Computed values

Calculations on monoclinic MgSnPAs (Cc) with GGA-PBEsol yield a directionally averaged hole effective mass (harmonic mean) of 0.188 mₑ.
Calculations on monoclinic ordered GaP₀.₅Sb₀.₂₅As₀.₂₅ (Pm) (2:2 superlattice) with AM05 (remark: doubtful: the gap is so narrow that the bands may be inverted) yield a directionally averaged hole effective mass (harmonic mean) of 0.116 mₑ.